{"compound": "trigonal BiK3As6Se12", "space_group": "P-3", "method": "PBEsol+D3(BJ)", "remark": "doubtful: it includes the strain energy of another functional's geometry", "ΔHf [eV/atom]": -0.3}
{"compound": "C10H6Cl2N2S2", "space_group": "P-1", "system": "at 3 GPa", "method": "optB88-vdW", "CBM effective mass [m_0]": 0.77}
{"compound": "hexagonal PbCuLa", "space_group": "P63mc", "method": "r²SCAN+SOC", "electronic DOS in a window of about ±0.2 eV centered on the Fermi energy [states/eV per atom]": 0.193}
{"compound": "monoclinic NbTlBa2O6", "space_group": "C2/m", "method": "r²SCANh", "calculated energy gap [eV]": 3.4}
{"compound": "Ga3AlPAs3", "space_group": "P3m1", "system": "+2% biaxial strain in the (10-10) plane", "method": "SCAN+rVV10", "CBM effective mass [m_0]": 0.07}
{"compound": "orthorhombic Al4Sb3Se", "space_group": "Cmmm", "method": "WC", "electronic DOS in a window of about ±0.2 eV centered on the Fermi energy [states/eV per atom]": 0.413}
{"compound": "CrTi5ZrN7", "space_group": "R3m", "method": "DFT-r2SCAN", "magnetic moment per atom [Bohr magnetons per atom]": 0.2}
{"compound": "orthorhombic FePt2Si", "space_group": "Fmmm", "method": "PET-OMat-S (machine-learned potential)", "bulk modulus B0 [GPa]": 174}
{"compound": "tetragonal YGe2", "space_group": "I4/mmm", "method": "optPBE-vdW", "electronic DOS in a window of about ±0.2 eV centered on the Fermi energy [states/eV per atom]": 0.684, "average vF [10⁵ m/s]": 4.944, "energy relative to the AlB2-type phase [meV/atom]": 112.4}
{"compound": "alpha-cristobalite silicon(IV) oxide", "measured": "SiO2 (amorphous): electron mass = 0.5 m_e (film, tunnelling effective mass, thermally grown thin oxide, Fowler-Nordheim tunnelling)", "method": "rSCAN", "CBM effective mass [m_0]": 0.53}
{"compound": "cubic Cd3MgPo4", "space_group": "P-43m", "method": "DFT-PBEsol", "longitudinal sound velocity vl (polycrystalline) [km/s]": 2.679, "S-wave velocity of the polycrystalline material [km/s]": 1.233, "Debye temperature derived from elastic moduli [K]": 123.9}
{"compound": "MnCo2Pt8", "space_group": "C2/m", "system": "-1% biaxial strain in the (100) plane", "method": "DFT-PBEsol", "unit cell dimension a [Å]": 13.94, "lattice parameter b [Å]": 3.801, "c [Å]": 6.019, "mass density [g/cm³]": 18.68, "avg. NN distance rNN [Å]": 2.643, "shortest Mn–neighbor distance in the first coordination shell [Å]": 2.690}
{"compound": "Ag7Cu", "space_group": "R-3m", "system": "-3% biaxial strain in the (0001) plane", "method": "PET-OMat-S (machine-learned potential)", "mean atomic volume [A^3/atom]": 17}
{"compound": "tetragonal Pd4Sr2As3", "space_group": "I-4m2", "system": "biaxially strained by +0.5% in the (001) plane", "method": "DFT-r2SCAN", "calculated energy gap [eV]": 0.0}
{"compound": "tetragonal PtCo2Fe9", "space_group": "P4/mmm", "method": "DFT-r2SCAN", "elastic stiffness c13 [GPa]": 150.0, "elastic stiffness c33 [GPa]": 294.2, "elastic stiffness c44 [GPa]": 129.8, "largest on-site spin moment [μ_B]": 3.018, "orbital magnetic moment μL of the most magnetic species [μ_B]": 0.061, "polycrystalline Poisson's ratio ν (Hill average)": 0.286}
{"compound": "tetragonal PtTa8", "space_group": "I4/mmm", "method": "DFT-PBEsol", "electronic DOS in a window of about ±0.2 eV centered on the Fermi energy [states/eV per atom]": 0.755}
{"compound": "rhombohedral CoGaF6", "space_group": "R-3", "system": "+1.5% uniaxial strain parallel to [0001]", "method": "v2-sregTM", "magnetic moment per atom [Bohr magnetons per atom]": 0.5}
{"compound": "orthorhombic GaCd3Pt10Y2", "space_group": "Amm2", "method": "PET-OMat-S (machine-learned potential)", "arithmetic mean of the Voigt and Reuss shear moduli [GPa]": 50.36, "Young's modulus (Voigt–Reuss–Hill average) [GPa]": 136.3, "polycrystalline Poisson's ratio ν (Hill average)": 0.353, "longitudinal sound velocity vl (polycrystalline) [km/s]": 3.824, "S-wave velocity of the polycrystalline material [km/s]": 1.821, "Debye temperature derived from elastic moduli [K]": 235.7}
{"compound": "monoclinic PbCdCu2S3Te", "space_group": "Cm", "method": "PET-OMat-S (machine-learned potential)", "mean atomic volume [A^3/atom]": 25}
{"compound": "monoclinic Ni8IrTa2", "space_group": "C2/m", "system": "biaxially strained by +1.5% in the (001) plane", "method": "PET-OMat-S (machine-learned potential)", "E(ε) − E(0) [meV/atom]": 5.925, "⟨σ∥⟩ (tension positive) [GPa]": 5.032}
{"compound": "tetragonal GaCo4Ni3", "space_group": "P4/mmm", "method": "MACE-MPA-0 (machine-learned potential)", "mean atomic volume [A^3/atom]": 11}
{"compound": "Pb2CdSnTe4", "space_group": "Cccm", "system": "+1.6% uniaxial strain along [100], other dimensions held", "method": "DFT-HSE06", "calculated energy gap [eV]": 0.0}
{"compound": "Mn5B2Si", "space_group": "I4/mcm", "method": "SevenNet-0 (machine-learned potential)", "mean atomic volume [A^3/atom]": 10}
{"compound": "monoclinic Ni3PdTi2HfP4", "space_group": "Pm", "system": "biaxially strained by -2% in the (001) plane", "method": "AM05", "calculated energy gap [eV]": 0.0}
{"compound": "trigonal Al3Ga5TeSe7", "space_group": "P3m1", "system": "P = 1.5 GPa", "method": "PET-OMAD-S+D3(BJ) (machine-learned potential)", "mean atomic volume [A^3/atom]": 23}
{"compound": "orthorhombic TaP (tantalum monophosphide)", "space_group": "Cmcm", "system": "biaxially strained by -1% in the (001) plane", "method": "DFT-PBEsol", "electronic DOS in a window of about ±0.2 eV centered on the Fermi energy [states/eV per atom]": 0.428, "average vF [10⁵ m/s]": 4.603, "E(ε) − E(0) [meV/atom]": 4.522, "⟨σ∥⟩ (tension positive) [GPa]": -5.095}
{"compound": "Ti2CoPd2Si4", "space_group": "P-3m1", "system": "+1.6% uniaxial strain along [11-20]", "method": "DFT-HSE06", "electronic DOS in a window of about ±0.2 eV centered on the Fermi energy [states/eV per atom]": 0.482, "E(ε) − E(0) [meV/atom]": 1.633, "uniaxial stress (tension positive) [GPa]": 1.901}
{"compound": "cubic InAt", "space_group": "Fm-3m", "method": "DFT-PBEsol", "calculated energy gap [eV]": 0.4}
{"compound": "PbMn2F6", "space_group": "P-31m", "system": "spins ferromagnetic", "method": "SCAN+rVV10", "mean atomic volume [A^3/atom]": 15}
{"compound": "orthorhombic TlNaO", "space_group": "Pmmn", "method": "DFT-r2SCAN", "CBM effective mass [m_0]": 0.74}
{"compound": "rhombohedral Zn3Hg3CdTe7", "space_group": "R3m", "method": "BLYP+D3(BJ)", "remark": "doubtful: it includes the strain energy of another functional's geometry", "ΔHf [eV/atom]": -0.2}
{"compound": "tetragonal Fe2CuInS4", "space_group": "I-42m", "system": "biaxially strained by -0.75% in the (001) plane", "method": "DFT-PBEsol", "electronic DOS in a window of about ±0.2 eV centered on the Fermi energy [states/eV per atom]": 0.869, "largest on-site spin moment [μ_B]": 2.684, "E(ε) − E(0) [meV/atom]": 0.563, "⟨σ∥⟩ (tension positive) [GPa]": -0.474}